Computed values

1. interstitial B in a stack of amorphous Al2O3 between Mo(110) electrodes with 6.2 more O per nm², 1.2 Å from the electrode's outer plane at interface 1, 8.9×10¹³ per cm²: DFT-r2SCAN (remark: one site in one model; not checked against measurements) formation energy at the electrode's Fermi level (against α-rhombohedral B) -0.17 eV
2. amorphous In-Zn mixed oxide with a molar In-to-Zn ratio of 5:1, Zn atom (bonded to 5 O; 2.87 Å from the defect) at an O vacancy holding one H (charge +1; as H on metal; the missing O was bonded to 4 In; nearest metals In at 2.2 Å, In at 2.3 Å, In at 2.5 Å, In at 2.7 Å and Zn at 2.9 Å): DFT-r2SCAN (remark: such values missed their lab check; a learned potential made the glass; the sign means little, as η is near 1) quadrupole coupling C_Q of ⁶⁷Zn 24.7 MHz, field-gradient asymmetry η 0.95
3. CCN(ads) → C2(ads) + N(ads) on Si-terminated PtSi(011) (axes b < a < c): RPBE//rev-vdW-DF2 (remark: the surface itself rearranges) activation barrier from the adsorbed reactant 3.48 eV
4. TiBr$_3$ on Al-terminated γ-TiAl(110): detailed balance with unit sticking on r²SCAN+rVV10//rev-vdW-DF2 (remark: the same calculation in rev-vdW-DF2 missed its lab check on binding energies; the energy of spin polarization is rev-vdW-DF2's; the slab's lower magnetic state isn't used) log10 of the desorption rate constant in s⁻¹ (200 °C) -11.1, log10 of the desorption rate constant in s⁻¹ (300 °C) -6.1, log10 of the desorption rate constant in s⁻¹ (400 °C) -2.6
5. the gas-phase dissociation Ta(NtBu)F⁺ → Ta(NtBu)⁺ + F: ωB97M-V//ωB97X-D3(BJ) (remark: not checked against measurements; a ground state's spin is unsure; spin-contaminated) dissociation energy at 0 K 5.84 eV
6. perovskite-type SrTiO$_3$ co-doped on the Ti sublattice with 1 Mg and 2 Nb per 8 formula units, lowest-energy configuration found, zero stress, space group P1, pseudocubic axes a ≤ b ≤ c, single-domain response at 0 K and constant strain: DFT (LDA) (remark: the same calculation in r2SCAN+rVV10 missed its lab check; the cell is polar, so this may be a frozen ferroelectric's response; omits the quantum motion that keeps real SrTiO3 non-polar) permittivity between fields of ±1 MV/cm (along a) 144, polarization induced by 1 MV/cm (along a, in the stiffer sense) 12.28 μC/cm², energy density stored at 1 MV/cm (along a, in the stiffer sense) 4.76 J/cm³, polarization induced by 1 MV/cm (along a, in the softer sense) 13.05 μC/cm², energy density stored at 1 MV/cm (along a, in the softer sense) 4.91 J/cm³
7. Au single atom on defective free-standing 1H-MoS$_2$ monolayer with a four-atom vacancy (1 Mo + 3 neighbouring S) cut from the upper side, saddle-point geometry for through-sheet diffusion: r²SCAN+rVV10 deformation energy of the sheet 0.97 eV
8. amorphous HfO$_2$ film surface with an areal OH density of 6.7/nm², HfCl4 adsorbed on a full inhibitor layer of ethanol (bound by EtOH + OH* → C2H5O* + H2O; 5.9 per nm²), cell footprint 1.19 nm²: ωB97M-V//r²SCAN+rVV10 (remark: not checked against measurements; one patch of a glass that a learned potential made) molecular adsorption energy (negative if bound) -0.64 eV
9. a-InGaZnO (In:Ga:Zn = 1:1:4), Zn atom (bonded to 4 O at 1.90 to 2.07 Å), quenched structure 3, no defects: LAK on r²SCAN geometries (remark: such values missed their lab check; a learned potential made the glass; the sign means little, as η is near 1) quadrupole coupling C_Q of ⁶⁷Zn -22.0 MHz
10. a Ga vacancy with added 2 H near the interface of amorphous SiO2 on amorphous InGaZnO4 (model 2), 2.4 Å into the amorphous InGaZnO4 from interface 1: HISS (remark: one site in one model; includes a wider rearrangement of the stack; the defect moves or rebonds away from this site; not checked against measurements) binding energy (positive if bound) relative to 2 free H atoms (charge +1 before and after) 8.18 eV, binding energy (positive if bound) relative to 2 free H atoms (Fermi level at mid-gap of amorphous InGaZnO4) 8.18 eV
11. cubic Ta (Im-3m, #229), ledge along [001] on the (110)-oriented surface, unreconstructed monatomic step, vicinal (750) surface, terrace width 13.9 Å, Ta atom with coordination number 8 (cutoff 3.41 Å): DFT-PBEsol outward displacement from the bulk site (normal to the vicinal surface) -0.28 Å, mean change in its bond lengths from the bulk -3.4 %, centre of its occupied d states (relative to the Fermi level) -1.55 eV
12. orthorhombic Pca2₁ Hf$_{0.25}$Zr$_{0.75}$O$_2$, zero stress, one Zr$_{24}$Hf$_8$O$_{64}$ SQS supercell, coherent switching path through the t-phase: r²SCAN+rVV10 volume per cation site (at the transition state) 33.76 Å³, calculated band gap (at the transition state) 4.75 eV
13. α-cristobalite SiO2(101) with 4.9 Si-H per nm², reaction Si-H* + MoCl5 → Si-Cl* + MoHCl4, 1.63 nm² cell, gas at 10 Pa: transition-state theory on rev-vdW-DF2//r²SCAN+rVV10 (remark: this method missed its lab check on sticking probabilities) log10 of the net rate per site in s⁻¹, ignoring competing reactions (150 °C) -7.0, log10 of the net rate per site in s⁻¹, ignoring competing reactions (250 °C) -5.8, log10 of the net rate per site in s⁻¹, ignoring competing reactions (350 °C) -5.0, log10 of the net rate per site in s⁻¹, ignoring competing reactions (450 °C) -4.4
14. single Zr adatom on a free-standing h-BN monolayer containing a divacancy: HSE06+rVV10 on r²SCAN+rVV10 geometries (remark: not checked against measurements; an electronic state is unsure; leaving the opening costs more) barrier to pass through the sheet from where it lands 1.49 eV
15. the (32-52) twin boundary in hcp Zr: DFT-r2SCAN (remark: may include another fault beside the boundary; a lower structure may exist; may depend on the cell's size) shortest Zr-Zr distance 2.67 Å
16. GaN (P63mc), interstitial H at the prismatic stacking fault on (11-20), with a shift of 1/2[1-101], charge +1: PBEsol on r²SCAN geometries (remark: not checked against measurements) segregation energy (on the lowest site in the fault, negative if bound) -1.053 eV